DFT results

formula & space group & case & theory & remark & result \\
\hline
Si–Si bond cleavage in the silicon cluster model SiH(OH)$_2$-SiH$_3$ by HF$_2$⁻ in the presence of NH$_4$⁺ in aqueous solution & - & extra explicit H2O: 3, etchant: 1 mol/L, preassociated, mechanism: associative & ωB97M-V/C-PCM//B3LYP-D4 & this method missed its lab check; in ωB97M-V/SMD it lies below a neighboring minimum, so is no barrier from that side & Gibbs energy of the third transition state relative to the separated reactants (3 H transfers, 25 °C) 37.2 kJ/mol \\
the reaction Mo(CH2CHCH2)Cp(CO)2* + O* → Mo(CH2CHCH2)(CO)2* + cyclo[CH(O)CHCHCHCH]* on Mo(110) precovered with 9.1 O per nm² & - & 1.75 nm² cell & rev-vdW-DF2 & this method missed its lab check on clean surfaces' barriers; the layer rearranges into a higher form than its reference, and a lower one may exist; the clean surface's value is doubtful; the barrier may be too low, as DFT didn't follow the whole path; only an estimate, as no saddle converged; the clean surface's cell may differ in width; it binds differently on the clean surface & energy of the transition state less that on the clean surface, both relative to the gas 2.45 eV \\
non-crystalline In–Ga–Zn oxide with [In]:[Ga]:[Zn] = 2:3:1 & - & H atom (neighbours Ga at 1.61 Å (which has 3 O), In at 2.08 Å (5 O); nearest O at 2.65 and 2.67 Å) at an O vacancy with one H 3.3 Å away (charge 0; as H on metal; the missing O was bonded to 2 In, 1 Ga and 1 Zn; the metals nearest to the vacant site are In at 1.9 Å, In at 2.0 Å, In at 2.6 Å, In at 2.8 Å and Ga at 3.4 Å) & LAK on r2SCAN geometries & not checked against measurements; a learned potential made the glass; this form is never the stable one in HSE06 & isotropic ¹H hyperfine coupling 9.5 MHz; principal ¹H hyperfine value (smallest in size) 8.2 MHz; principal ¹H hyperfine value (middle in size) 8.7 MHz; principal ¹H hyperfine value (largest in size) 11.8 MHz \\
bare Ge(100) in the p(2×2) buckled-dimer reconstruction & - & Al atom (bonded to 3 C, and to Ge of the surface) of intact adsorbed AlEt3, at a coverage of 0.78/nm² & r2SCAN on r2SCAN+rVV10 geometries & at best metastable, as a reacted form is lower & Bader charge of Al (ground state) 2.21 e; Bader charge of Al (with the core hole, counting its charge) 1.97 e; adsorbate's gain of Bader electrons with the core hole (which overstates the charge transfer) 0.57 \\
CuCl(110) & - & reaction Cu* + Cl* + CF3COOH(g) → Cu vacancy + Cu(CF3COO)(g) + HCl(g) at a top Cu atom (originally bonded to 3 Cl), surface area of 1.60 nm² per cell & ωB97M-V//r2SCAN+rVV10 & r2SCAN+rVV10 missed its lab check on which materials etch; the whole slab distorted, so it may not be the real surface & overall reaction energy per atom removed 3.29 eV \\
H loss from cyclo[C(CH$_3$)CH$_2$CH$_2$CH$_2$CH$_2$]* to the surface, giving cyclo[C(CH$_3$)CH$_2$CH$_2$CH$_2$CH]* + H*, on Rh(100) & - & - & rev-vdW-DF2 & - & C-H distance in the transition state (breaking bond) 1.44 Å; magnitude of the transition state's imaginary frequency (rigid slab) 340 cm-1; net Bader charge on the adsorbate in the transition state 0.02 e; zero-point correction to the forward barrier -0.09 eV \\
NaCl-type CaO with 2 Be substituted for Ca per 16 formula units & - & single SQS cell clamped at its stress-free shape and volume, P$\bar{1}$ space group, pseudocubic setting with a ≤ b ≤ c, one domain, T = 0 K & PBEsol & not checked against measurements & permittivity between fields of ±1 MV/cm (along c) 13.9; polarization induced by 1 MV/cm (along c) 1.14 μC/cm²; energy density stored at 1 MV/cm (along c) 0.57 J/cm³ \\
WS2 & - & recoiling S atom, 2H polytype, bonded to 3 W, 150-atom cell at 0 K, at r2SCAN+rVV10's lattice, kicked about 3° off [10-10], 65° from pointing at a bonded neighbour, on a line that passes 1.4 Å from the W atom 3.7 Å ahead, one trajectory after a recoil of 24.8 eV & r2SCAN molecular dynamics & may be off, as a trajectory didn't conserve energy well & potential energy over the perfect crystal's (at 39.51 fs) 13.30 eV; potential energy over the perfect crystal's (at 59.72 fs) 17.10 eV; potential energy over the perfect crystal's (at 88.88 fs) 19.56 eV; potential energy over the perfect crystal's (at 132.43 fs) 16.42 eV; potential energy over the perfect crystal's (at 197.79 fs) 17.12 eV; potential energy over the perfect crystal's (at 295.59 fs) 13.88 eV \\
substitutional Mo on the Al sublattice at the Σ11 (113)[1$\bar{1}$0] symmetric tilt boundary in L12 Al$_3$Sc & - & segregant areal density 0.9 nm^-2 & PBEsol & not checked against measurements & segregation energy from the same sort of site in bulk Al3Sc (negative if bound) (most stable site) -0.08 eV \\
a-Ga-Zn-O (cation ratio Ga:Zn = 1:5) & - & Zn atom (bonded to 4 O; 3.96 Å from the defect) at interstitial H (charge -1; as H on metal; nearest metals Zn at 1.7 Å, Zn at 1.7 Å, Zn at 2.2 Å, Zn at 2.8 Å and Zn at 3.4 Å) & LAK on r2SCAN geometries & such values missed their lab check; a learned potential made the glass; usually not the lowest form at this charge & quadrupole coupling C_Q of ⁶⁷Zn -18.1 MHz \\
La_i in amorphous Si$_4$O$_5$N$_2$ & - & for q = 0, averaged over cells with only the lowest-energy site of each counted & DD-PBE0 on r2SCAN geometries & not checked against measurements; a learned potential made the glass; charge or spin leaves the guest in some cells & solution energy (against a free La atom) -5.12 eV \\
substitutional Rh on the W site in amorphous W$_{39}$Si$_{23}$N$_{38}$ & - & site average & RPBE on r2SCAN geometries & not checked against measurements; a learned potential made the glass; only 1 site gave a value; sites were chosen for an easy hop of the host's atom & binding energy to a neighbouring W vacancy (positive if they attract) 0.56 eV; activation energy of the vacancy hop relative to W's own (barrier difference less binding) -0.13 eV \\
a-Si$_3$N$_4$ terminated by F (4.3 nm⁻²) and NH (4.3 nm⁻²) & - & surface N atom (bonded to H and Si, and to W of the adsorbate; level with the adsorbate-free surface's top heavy atom) beside reacted WF6 (split into F5W (on N) and F (on Si)), at a coverage of 0.86/nm² & PBEsol ΔSCF on r2SCAN+rVV10 geometries & its lab check passed, but had no case like this; one small patch, and a learned potential made the glass; the surface is metastable, as it has a lower form; other products may be lower & core-level N 1s binding energy (from the vacuum level of the adsorbate-free surface, calibrated to one measured line) 403.53 eV; core-level N 1s binding-energy shift (relative to the substrate's own line) 0.60 eV \\
exchange reaction TaH$_2$F$_3$(g) + BH$_3$(g) → TaH$_3$F$_2$(g) + BH$_2$F(g) & - & - & collision-limit rate theory on PBE0-D3(BJ)//ωB97X-D3(BJ) & not checked against measurements; no saddle was found, and the real rate may be far lower; the pair may be trapped as a complex & log10 of an upper bound on the rate constant in cm³ molecule⁻¹ s⁻¹ (100 °C, high-pressure limit) -10.6; log10 of an upper bound on the rate constant in cm³ molecule⁻¹ s⁻¹ (200 °C, high-pressure limit) -10.2; log10 of an upper bound on the rate constant in cm³ molecule⁻¹ s⁻¹ (300 °C, high-pressure limit) -9.9; log10 of an upper bound on the rate constant in cm³ molecule⁻¹ s⁻¹ (400 °C, high-pressure limit) -9.7 \\
amorphous SiO2 of ordinary density, built by bond switching & - & one HCl molecule, at one cell's bottleneck, in a ring of 7 Si and 7 O atoms, centred 2.13 Å from the nearest atom of the undisturbed glass, closest contact H to O 1.65 Å & r2SCAN+rVV10 & not checked against measurements; the glass is a bond-switching model & barrier to permeation (highest point of the easiest path through the glass, relative to the free gas) 1.39 eV; barrier to diffusion (highest point of the easiest path through the glass, relative to the lowest site) 1.84 eV; zero-point correction to the barrier to permeation 0.08 eV \\
4H-SiC & P63mc & Ga on Si's site next to Mg on Si's site, 4H polytype, charge -1, Cs symmetry, local vibrational mode: the highest of 3, mostly of atoms other than the defect's Mg, in a phonon gap & r2SCAN & the ground state's spin is unsure & share of the mode's kinetic energy (on a C 2.05 Å from the defect's Mg) 0.41; share of the mode's kinetic energy (on a nearby C) 0.19; share of the mode's kinetic energy (on the defect's Mg) 0.05 \\